Computed values

the Pt(111)/wz-Al$_{0.67}$Sc$_{0.33}$N(0001)/Pt(111) heterostructure under short-circuit conditions (8 cation planes thick, ordered alloy with zigzag chains of the rarer cation, fcc Pt strained to fit the film, single domain, with 1/3 F added for each outermost cation at its top interface, polarized away from the top interface) was studied in PBEsol with a finer k-mesh on r2SCAN+rVV10 geometries (remark: not checked against measurements; an interface reacted; includes any change in the interface's reconstruction), where its energy change from the stoichiometric interface (relative to F2 at 0 K, uncorrected) equals -2.20 eV per F added.
Within ωB97X-D3(BJ), the transition state of the gas-phase ligand exchange MoO2(acac)2 + SiH3N(CH3)2 → MoO2(N(CH3)2)(acac) + SiH3OC(CH3)(CHC(CH3)(O)) (singlet path, step 2 of 2; acac: acetylacetonate) is found to have a molybdenum–oxygen distance for the bond that the reaction cleaves of 2.55 Å, a MBO of the Mo–O bond that breaks in the reaction of 0.17, a silicon–nitrogen distance for the bond that the reaction cleaves of 2.85 Å, a MBO of the Si–N bond that breaks in the reaction of 0.08, a d(Mo–N) for the bond formed by the reaction of 1.98 Å and a Mo–N Mayer BO (bond made in the reaction) of 0.90.
An O atom (bonded to 4 In; 3.18 Å from the defect) at interstitial H (charge -1; as a hydroxyl; nearest metals Zn at 2.6 Å, In at 2.8 Å, Ga at 2.8 Å, In at 2.8 Å and Zn at 2.9 Å) in amorphous In-Ga-Zn oxide (In:Ga:Zn = 3:1:2) was studied in DFT (r2SCAN) (remark: not checked against measurements; a learned potential made the glass; it may ionize in a larger cell; metals trap two of the electrons, and in HSE06 such forms are almost never as stable as charge +1; without the cell's charged background, about 0.2 eV higher per unit of positive charge; with the core hole its sign may differ), where its initial-state ΔBE(O 1s) vs. the O mean in the defect-free film equals 0.03 eV and its initial-state oxygen 1s core-electron binding energy minus that of the same atom without the defect equals 0.06 eV.
Within ωB97X-D3(BJ), the gas-phase ligand-exchange TS for WH$_2$(CH$_3$)$_4$ + SiH$_4$ → WH$_3$(CH$_3$)$_3$ + SiH$_3$CH$_3$ (singlet path) is found to have a magnitude of ν$_{imag}$ of 231 cm-1, a tungsten–silicon interatomic distance for the additional bond joining the reactants of 2.85 Å, a MBO of the extra W–Si bond between the two reactants of 0.37 and a Hirshfeld group charge Q of the atoms originating from the first reactant of 0.08 e.
the metathesis reaction GaHF$_2$ + AlH$_3$ → GaH$_2$F + AlH$_2$F in the gas phase was studied in ωB97X-D3(BJ), where its Δ$_r$S(298 K, 1 bar) equals 9.2 J/(mol K) and its change in zero-point energy on reaction equals 2.8 kJ/mol.
The recoil ejection of H from the surface of H/Si(110) (initially one H atop each surface Si) with 3.2 × 10¹⁴ cm⁻² of added HCl (kick along the outward normal to the H atom, which has 1 H-Si bond to the surface and lies 0.97 Å below the highest atom, 1.25 nm² cell at 0 K, one trajectory after a recoil of 4.168 eV) was studied in r2SCAN molecular dynamics, where its H kinetic energy perpendicular to the surface at 1.95 fs equals 3.59 eV, its H kinetic energy perpendicular to the surface at 4.18 fs equals 2.18 eV, its H kinetic energy perpendicular to the surface at 7.2 fs equals 0.85 eV, its H kinetic energy perpendicular to the surface at 11.71 fs equals 0.35 eV, its H kinetic energy perpendicular to the surface at 19.15 fs equals 0.19 eV and its H kinetic energy perpendicular to the surface at 29.19 fs equals 0.15 eV.
A complex of a substitutional Hf impurity at the Al site and an Al vacancy defect ($\mathrm{Hf_{Al}}$–$\mathrm{Vac_{Al}}$) in α-aluminium oxide (charge -1, spin 1/2, about C1 symmetry, nucleus: Al with 6 O at 1.83 to 1.96 Å, 1.87 Å from the atom with the most spin) was studied in DD-PBE0 on HSE06 geometries, where its ²⁷Al quadrupolar coupling constant equals -2.03 MHz and its atomic spin population (Voronoi partitioning) equals -0.007 electrons.
A substitutional Rh impurity at the Si site ($\mathrm{Rh_{Si}}$) in beta-trisilicon tetranitride (charge +1, no free-carrier scattering, 1e20 defects/cm³, averaged over directions) was studied in r2SCAN + T-matrix and Boltzmann transport (remark: this method missed its lab check on dopants that give free carriers; the defect's scattering is probably a little low; may not be converged in the phonon mesh; this method makes the pure crystal's conductivity far too high; a defect's relative effect may be much too large), where its reduction in lattice thermal conductivity at 300 K equals 69 %.
Within harmonic transition-state theory on rev-vdW-DF2, the reaction Cu(dmap)2* + H* → Cu(dmap)* + Hdmap* on Al/Cu-terminated η2-CuAl(001) (axes b < c < a) (Hdmap: 1-dimethylamino-2-propanol, dmap: 1-dimethylamino-2-propoxide) (remark: this method missed its lab check on barriers) is found to have a base-10 logarithm of the per-site forward rate constant in s⁻¹ at 200 °C and unit coverages of -4.7, a base-10 logarithm of the per-site forward rate constant in s⁻¹ at 300 °C and unit coverages of -1.3, a base-10 logarithm of the per-site forward rate constant in s⁻¹ at 400 °C and unit coverages of 1.1 and a lg(k$_{rev}$/s⁻¹) at 300 °C, site-normalised, unit coverages of 2.4.
Within r2SCAN+rVV10, Mg/Ti co-substituted AlN in the layered hexagonal phase, kept flat, with cation-site fractions of 8.33% and 8.33%, respectively (clamped to the wurtzite phase's (0001) plane at -2% biaxial strain, one quasi-random Al40Mg4Ti4N48 cell) is found to have a volume per cation of 18.60 Å³, a lattice parameter ratio c/a of 1.464 and a mean in-plane stress (tensile positive) of -46.6 GPa.
Within ωB97M(2) with measured sublimation enthalpies and rev-vdW-DF2's formation energy of the solid, the reaction Ti(CH3)2Cp2(g) + 4 SiH2I2(g) → TiSi(s) + SiI4(g) + 6 C2H4(g) + 2 SiI2(g) (remark: the same calculation in ωB97M-V missed its lab check) is found to have a reaction enthalpy ΔH at T = 298 K of 3.94 eV.
few-layer MoS$_2$ (N = 6) with AbA BcB AbA CaC AbA BcB stacking (sites lettered from the bottom, anions in capitals) was studied in HSE06 on r2SCAN+rVV10 geometries (remark: not checked against measurements), where its ⟨φ⟩_2 − ⟨φ⟩_1 (layer averages of the electrostatic potential at the atoms, numbered from the lowest layer) equals -42.3 mV, its ⟨φ⟩_3 − ⟨φ⟩_2 (layer averages of the electrostatic potential at the atoms, numbered from the lowest layer) equals 50.7 mV, its ⟨φ⟩_4 − ⟨φ⟩_3 (layer averages of the electrostatic potential at the atoms, numbered from the lowest layer) equals 50.9 mV, its ⟨φ⟩_5 − ⟨φ⟩_4 (layer averages of the electrostatic potential at the atoms, numbered from the lowest layer) equals -50.9 mV and its ⟨φ⟩_6 − ⟨φ⟩_5 (layer averages of the electrostatic potential at the atoms, numbered from the lowest layer) equals -56.7 mV.
Within HSE06 on r2SCAN geometries, a Ga atom (bonded to 5 O at 1.86 to 2.34 Å) in amorphous In-Ga oxide (In:Ga = 1:2) (defect-free, quenched sample 6) (remark: such values missed their lab check; a learned potential made the glass) is found to have a ⁷¹Ga quadrupolar coupling constant C_Q of -11.9 MHz.
The etch step (*Ge)(*Si)Si(OH)2 + H2O(g) + H2O(g) → (*Ge)Si(OH)3 + *SiH + H2O(g) (H2O breaking the Si-Si back bond, with a second H2O as the proton's relay; once the site has reacted with 1 H2O) on Si0.5Ge0.5(100)-(2×1), with one H on each dimer atom (at the Si that starts bonded to O at 1.64, O at 1.65, Si at 2.36 and Ge at 2.41 Å, whose 2.36 Å bond breaks, 1.22 nm² cell) was studied in rev-vdW-DF2//r2SCAN+rVV10 (remark: not checked against measurements; one random arrangement of the alloy), where its combined adsorption energy E$_{ads}$ of both molecules in the pre-reaction complex (negative if favourable) equals -1.00 eV and its E(separated products) − E(separated reactants) at the best site found equals -0.82 eV.
The band of the bend of OH bonded to two Zn (mixed with the bend of OH bonded to Ga; the higher in wavenumber of 2 such; one mode per cell) at the reacting site before the step O-SiH2(NEt2)* + H2O → O-SiH2(OH)* + HNEt2 (earlier: SiH2(NEt2)2 binds at O-H and loses NEt2 as HNEt2) on amorphous InGaZnO4 with 6.9 OH per nm² (1.2 nm² cell) was studied in DFT-PBEsol (remark: not checked against measurements; one small patch, and a learned potential made the glass), where its out-of-plane IR intensity per cell equals 2.0 km/mol.
The band of the torsion of OH bonded to Si (the higher in wavenumber of 2 such; one mode per cell) at the reacting site after the step Hf-O-H* + InMe3 → Hf-O-InMe2* + CH4 (earlier: HfCl4 binds at O-H and loses Cl as HCl, then H2O replaces the grafted group's Cl with OH, releasing HCl (three times)) on α-cristobalite SiO2(101) with 4.9 single silanols per nm² (1.6 nm² cell) was studied in rev-vdW-DF2 (remark: not checked against measurements; the product may have lower forms), where its out-of-plane IR intensity per cell equals 0.6 km/mol.
Within hybrid DFT (HSE06), C on O's site in hexagonal La2O3 (P-3m1) (charge 0, spin 1, on the O site with 6 La at a mean 2.73 Å, about C2h symmetry) (remark: such values missed their lab check; not corrected for spin contamination; values under 150 MHz may be the supercell's) is found to have a ZFS parameter D (spin-spin only) of 18285 MHz and a magnitude of the zero-field splitting parameter E (spin-spin contribution only) of 50 MHz.
interstitial O near the Al$_2$O$_3$/As-terminated In$_{0.5}$Ga$_{0.5}$As(001) interface (8.6 Å into the In0.5Ga0.5As from interface 1, the upper As-terminated (001) face of In0.5Ga0.5As against Al2O3, bonded to 1 As + 1 Ga at charge 0, bonded to 2 Ga + 2 In at charge -2) was studied in HISS (remark: one site in one model; one charge is only metastable; its depth differs with its charge; the same calculation in HSE06 missed its lab check), where its ε(0/-2) − E$_{VBM}$, In$_{0.5}$Ga$_{0.5}$As equals 1.34 eV.
Within binary-encounter-Bethe (BEB) theory on G0W0 levels//ωB97X-D3(BJ), gaseous RhBr(CO)3 (name: bromotricarbonylrhodium) (remark: not checked against measurements) is found to have a total electron ionization (EI) cross-section maximum of 19.0 Å² and a peak position of the electron-impact ionization cross section of 80 eV.
A complex of a substitutional N impurity at the O site and a substitutional N impurity at the O site ($\mathrm{N_{O}}$–$\mathrm{N_{O}}$) in rutile germanium oxide (in its lowest form at each charge) was studied in DFT (r2SCAN) (remark: the supercell may bias an open shell's anisotropy; not checked against measurements), where its lowest eigenvalue of the elastic dipole tensor in charge state 0 (positive for lattice expansion) equals 5.2 eV, its P$_2$ (q = 0), elastic dipole tensor eigenvalue with P$_1$ ≤ P$_2$ ≤ P$_3$ (positive for expansion) equals 6.7 eV and its largest eigenvalue of the defect force-dipole tensor at charge 0 (positive when the defect expands the lattice) equals 8.3 eV.
Within DFT (r2SCAN), an O atom (bonded to 1 In and 2 Ga; 2.98 Å from the defect) at an O vacancy (charge 0; the missing O was bonded to 1 In, 2 Ga and 1 Zn; nearest metals In at 1.6 Å, Ga at 1.7 Å, Ga at 2.3 Å, Zn at 2.8 Å and Ga at 3.4 Å) in amorphous In-Ga-Zn oxide (In:Ga:Zn = 2:3:1) (remark: not checked against measurements; a learned potential made the glass; with the core hole its sign may differ) is found to have an initial-state ΔBE(O 1s) vs. the O mean in the defect-free film of 0.12 eV and an initial-state oxygen 1s core-electron binding energy minus that of the same atom without the defect of -0.11 eV.
A C atom (bonded to 2 O and C) of intact adsorbed CF3COOH on bare, unpassivated (101) surface of the anatase polymorph of TiO$_2$ (coverage 0.86 per nm²) was studied in PBEsol ΔSCF on r2SCAN+rVV10 geometries (remark: not checked against measurements; less sure, as electrons probably drifted into a level that the hole pulls down), where its ΔBE(C 1s) vs. C bonded to 2 O and C in CF$_3$COOH(g) equals -1.42 eV.
The recoil ejection of O from the surface of O/TiN(100) at a coverage of 16.8 atoms/nm² on the initially bare surface (kick along the outward normal to the O atom, which has 2 O-Ti bonds to the surface and lies 3.24 Å below the highest atom, 0.71 nm² cell at 0 K, one trajectory after a recoil of 10.56 eV) was studied in r2SCAN molecular dynamics, where its net upward shift of the oxygen atom 4.87 fs into the trajectory equals 0.54 Å, its net upward shift of the oxygen atom 10.35 fs into the trajectory equals 1.07 Å, its net upward shift of the oxygen atom 15.91 fs into the trajectory equals 1.51 Å, its net upward shift of the oxygen atom 24.33 fs into the trajectory equals 2.03 Å, its net upward shift of the oxygen atom 34.95 fs into the trajectory equals 2.56 Å and its net upward shift of the oxygen atom 47.65 fs into the trajectory equals 3.07 Å.
Interstitial Pd diffusion in sinoite (disilicon dinitride oxide) (path: the lowest for long-range travel along one line, charge +1) was studied in DFT-PBEsol (remark: a rival form or path lies close; the supercell may bias an open shell's anisotropy; not checked against measurements), where its ∂E$_m$/∂ε$_{biax}$ in the (001) plane, tensile strain positive equals -85 meV/% and its dE_m/dε (uniaxial stress ∥ [100], tensile ε > 0) equals -2 meV/%.
Within LAK on r2SCAN geometries, a Ga atom (bonded to 6 O; to 5 O without the defect; 3.88 Å from the defect) at interstitial H (charge -1; as H on metal; nearest metals Ga at 1.6 Å, In at 2.1 Å, Ga at 3.0 Å, Ga at 3.0 Å and Ga at 3.3 Å) in amorphous oxide of In and Ga in the atomic ratio 1:5 (remark: such values missed their lab check; a learned potential made the glass; usually not the lowest form at this charge; the sign means little, as η is near 1) is found to have a ⁷¹Ga quadrupolar coupling constant C_Q of -4.3 MHz.
An O atom (bonded to 2 In and 2 Zn; 3.13 Å from the defect) at an O vacancy holding one H (charge +1; as H on metal; the missing O was bonded to 2 In and 1 Zn; nearest metals Zn at 2.0 Å, In at 2.1 Å, In at 2.5 Å, Zn at 2.8 Å and Zn at 3.2 Å) in amorphous oxide of In and Zn in the atomic ratio 1:5 was studied in LAK on r2SCAN geometries (remark: such values missed their lab check; a learned potential made the glass), where its nuclear quadrupole coupling constant C_Q of ¹⁷O equals 4.36 MHz.
A complex of a substitutional O impurity at the P site and a substitutional O impurity at the P site ($\mathrm{O_{P}}$–$\mathrm{O_{P}}$) in InP (indium monophosphide) (charge 0, atom: O with 4 In at 2.20 to 2.70 Å, part of the defect) was studied in HSE06 ΔSCF on r2SCAN geometries (remark: such values missed their lab check; one k-point can split like atoms by about 0.3 eV), where its O 1s BE shift referenced to the oxygen-on-phosphorus defect with charge +1 equals -0.85 eV.
A substitutional Zn impurity at the Ge site ($\mathrm{Zn_{Ge}}$) in ordered Ge$_{0.25}$Si$_{0.75}$ (P$\bar{4}$m2) (an ordered alloy) was studied in DD-RSH-CAM (remark: this charge state isn't settled), where its nearest-neighbor Zn-Si distance (charge state +1) equals 2.42 Å and its Zn off-site displacement, q = +1 equals 0.01 Å.
Within RPBE//rev-vdW-DF2, the reaction W((CH3)3CN)2(N(CH3)2)2* → W((CH3)3CN)(N(CH3)2)2* + (CH3)3CN* on W(110) (remark: this method puts whole depositions too far uphill) is found to have a reaction energy at infinite separation of the adsorbed species of -2.04 eV.
the gas-phase dissociative electron attachment e⁻ + YCl3(PMe3) → YCl2(PMe3)⁻ (as loosely held pieces) + Cl was studied in r2SCAN-D4//ωB97X-D3(BJ) (remark: not checked against measurements; a ground state's spin is unsure), where its thermochemical reaction threshold ΔE(0 K) equals 5.37 eV.
an isolated Pt adatom at a close-packed step edge of Nb(110) was studied in transition-state theory on r2SCAN+rVV10 with PBEsol's prefactor (remark: this method missed its lab check on barriers; the program warned about an electronic state; the slab's magnetism may be an artefact), where its rate constant k(25 °C) per path for terrace hops equals 420 s⁻¹, its rate constant k(100 °C) per path for terrace hops equals 33000 s⁻¹, its rate constant k(250 °C) per path for terrace hops equals 4.8e+06 s⁻¹ and its rate constant k(400 °C) per path for terrace hops equals 7.5e+07 s⁻¹.
Within PBEsol ΔSCF on r2SCAN+rVV10 geometries, an N atom (in C6H18N3Sn; bonded to 2 C and Sn) of the adsorbed product of the step O-H* + Sn(NMe2)4 → O-Sn(NMe2)3* + HNMe2 on hydroxylated bixbyite In2O3(111), with 3.4 bridging OH per nm² (coverage 0.56 per nm²) (remark: its lab check passed, but had no case like this; the product may have lower forms) is found to have a binding energy E$_b$ of the nitrogen 1s level with respect to the vacuum level of the surface without adsorbates (calibrated to one measured line) of 403.05 eV.